hexagonal Pd2Ge(10-10)/CsCl-type HoMg(100) interface by r²SCAN+rVV10 -> work of separation W_sep 3.59 J/m², closest atomic contact across the interface 2.55 Å, contact potential difference Φ(film) − Φ(substrate) 1.65 eV
fcc Cu(100)/cubic ScB12(100) interface, fit 4 by r²SCAN+rVV10 -> work of separation W_sep 3.40 J/m², closest atomic contact across the interface 2.11 Å, contact potential difference Φ(film) − Φ(substrate) -0.518 eV
Pm-3m AuZn(100) on Pnna GeAsSe(001) by r²SCAN+rVV10 (remark: this method failed a lab check: work of separation) -> work of separation W_sep 0.753 J/m²
chalcopyrite AgGaTe2(101)/cubic CdTe(110) interface by r²SCAN+rVV10 -> work of separation W_sep 0.256 J/m², closest atomic contact across the interface 2.72 Å, interface dipole Δ -0.0202 eV